Within ωB97M-V/C-PCM//B3LYP-D4, the splitting of the Ge-Ge bond by aqueous F⁻ in the GeH(GeH$_{3}$)F-GeH$_{3}$ cluster representing germanium (3 added explicit waters, c(etchant) = 1 mol/L, along the associative path) (remark: this method missed its lab check; a structure keeps a stray imaginary mode) is found to have a Gibbs energy of the 2nd intermediate with respect to the infinitely separated reactants at 25 °C (bond ruptured, new group attached to the centre) of 106.2 kJ/mol.
the aqueous conversion of [MnF(OH)(H2O)4]⁺ (octahedral, quintet) to [MnF(OH)(H2O)3]⁺ (square pyramidal, quintet) (balanced with H2O(l)) was studied in r2SCAN-D4/SMD//B3LYP-D4 with no outer waters (remark: not checked against measurements), where its ΔG° at 25 °C equals 23.5 kJ/mol.
wurtzite GaN containing 8.33 at.% scandium relative to total cations ((0001) film, equibiaxial strain -3%, one SQS realization, cell contents Ga$_{44}$Sc$_{4}$N$_{48}$) was studied in HSE06 on r2SCAN+rVV10 geometries (remark: this method missed its lab check), where its calculated bandgap energy (counting any defect levels) equals 3.5 eV.
Within r2SCAN+rVV10, the reaction Ge2H6(g) → GeH3* + GeH3* (dissociative adsorption) at two bonded surface atoms (bare Ge and bare Ge) on otherwise H-covered Si(110) (1.25 nm² cell) is found to have a ZPE shift of the forward reaction barrier, from the adsorbed state of -0.06 eV, a ΔE$_{ZPE}$ of the TS with respect to the separated reactants of -0.05 eV and a zero-point energy correction to the adsorption energy before reaction of 0.01 eV.
Within HISS, interstitial H near the interface of amorphous Al2O3 on amorphous In3GaZn2O8 (3.6 Å into the amorphous In3GaZn2O8 from interface 2, bonded to 1 O at charge +1, bonded to 1 In + 1 Zn at charge -1, Fermi level at the VBM of amorphous In3GaZn2O8, against H2 molecules) (remark: one site in one model; not checked against measurements) is found to have a formation energy of the +1 charge state of -3.62 eV and a formation energy of the -1 charge state of 3.26 eV.
Within rev-vdW-DF2, monolayer penta-PdSe$_{2}$ (free-standing) containing Rh_Pd is found to have a favored charge state with the Fermi energy at the gap centre of 0.00 e.
Within HSE06 at r2SCAN's lattice, a Ga–H defect pair (Ga$_{Si}$–H$_{i}$) in 4H-carborundum (4H polytype, charge 0, C1 symmetry, local vibrational mode: the highest of 3, mainly a stretch of C-H) (remark: rough, as the stretch pulls hard on its neighbours) is found to have a harmonic vibrational frequency of 2958 1/cm.
Within PBE0-D3(BJ)//ωB97X-D3(BJ), the gas-phase dissociative ionization e⁻ + MoCp2(NH2)2 → MoCp2(NH2) + NH2⁺ + 2 e⁻ (remark: not checked against measurements) is found to have a 0 K thermochemical threshold energy of 13.08 eV.
HF$_{2}$⁻-induced splitting of B(OH)$_{2}$-NHSiH$_{3}$ (SiBN model cluster) at its B–N bond under aqueous conditions (3 added explicit waters, c(etchant) = 1 mol/L, along the associative path) was studied in ωB97M-V/C-PCM//B3LYP-D4 (remark: this method missed its lab check; the change with temperature is unreliable), where its log10(k$_{Eyring}$/s⁻¹) per bond at 80 °C with 1 mol/L etchant equals 0.9.
Within BEEF-vdW on rescaled rev-vdW-DF2 geometries, Cl in place of one Si atom in the top plane of the Ru/Si-terminated CsCl-type RuSi(110) surface (structural relaxation displaces chlorine from the site) (remark: the same calculation in rev-vdW-DF2 missed its lab check on pure metals) is found to have a reaction energy for substituting Cl for Si, consuming HCl(g) and yielding ½ H$_{2}$(g) and Si(s) of 0.63 eV and a seg. energy (ref. like site at depth 4.2 Å, negative favors this site) of -4.46 eV.
the aqueous cleavage of the Si-O bond of Si(NH2)2(OH)-OSiH3 (a cluster model of silicon oxynitride) by water (3 further explicit waters, in pure water, an alternative to the lowest path found, associative path) was studied in DLPNO-CCSD(T)/CBS//B3LYP-D4 plus ωB97M-V/SMD solvation (remark: this method missed its lab check), where its activation free energy at 25 °C (largest rise from the reactants or any earlier minimum) equals 77.6 kJ/mol.
Hf(NO3)4 adsorbed on a full inhibitor layer of (dimethylamino)trimethylsilane (bound by SiMe3(NMe2) → SiC5H14N* + ½ H2; 1.9 per nm²), less one molecule per cell, on Ru(0001) (clean surface) (in-plane cell area 1.57 nm², pressure of the gas 10 Pa) was studied in transition-state theory on r2SCAN+rVV10 (remark: not checked against measurements; with estimated vibrations), where its common logarithm of the fraction of sites occupied by the intact molecule at equilibrium at 250 °C, disregarding reactions equals 0.0.
Within r2SCAN with semicore states, an O atom (bonded to 4 In at 2.09 to 2.46 Å) in am-In$_{2}$O$_{3}$ (quenched sample no. 2, free of defects) (remark: such values missed their lab check; a learned potential made the glass) is found to have a nuclear quadrupole coupling constant C_Q of ¹⁷O of -3.09 MHz.
gaseous CH2F2 was studied in PBE0-D3(BJ), where its d(C-F) equals 1.35 Å and its d(C-H) equals 1.09 Å.
MoO$_{2}$Br(a) → MoO$_{2}$(a) + Br(a) on the Mo(111) facet was studied in optB88-vdW//rev-vdW-DF2 (remark: the same calculation in rev-vdW-DF2 missed its lab check), where its forward barrier E$_{a}$,fwd, referenced to the adsorbed reactant equals 0.18 eV.
The reaction Ru(dmbd)(CO)3 → Ru(dmbd)(CO)2* + CO (Ru(dmbd)(CO)3 = tricarbonyl(2,3-dimethylbutadiene)ruthenium) at a full inhibitor layer of acetic acid (bound by AcOH + NH2* → C2H3O2* + NH3; 4.3 per nm²), less one molecule per cell, on a-Si$_{3}$N$_{4}$ surface bearing 4.3 NH$_{2}$ groups and 4.3 NH groups per nm² (slab cell with a surface area of 1.16 nm²) was studied in ωB97M-V//r2SCAN+rVV10 (remark: not checked against measurements; its edge-sharing tetrahedra may be unusually reactive; one patch of a glass that a learned potential made; the separated products may be too high; the slab has a lower form), where its reaction energy from the separated reactants to the separated products equals 0.23 eV.